DFT results

rhombohedral TiSrO3 [R-3c] by HSE -> magnetic moment 0.00 μB per atom
orthorhombic TiCu2BaSe4 [Pma2] by HSEsol -> calculated least direct gap 2.15 eV, density 5.00 g/cm³, energy above competing phases -21 meV/atom
hexagonal AlPt2Dy [P63/mmc] by r²SCAN -> volume 18.5 Å³ per atom
monoclinic WNb3LaO12 [Pm], temperature: 1200 by PET-MAD, by classical dynamics at 300 K -> linear thermal expansion at 300 K in dynamics under a universal potential 2.9 10⁻⁶/K
orthorhombic HfOCl [Pmmn] by r2SCAN+rVV10 -> volume 18.1 Å³ per atom
cubic YAgS2 [Fd-3m] by r²SCAN -> magnetic moment 0.00 μB per atom
orthorhombic PtKCsP2 [Pmma] by r²SCAN -> volume 31.3 Å³ per atom
triclinic ClF2 [P-1] by r2SCAN+rVV10 -> calculated band gap 2.18 eV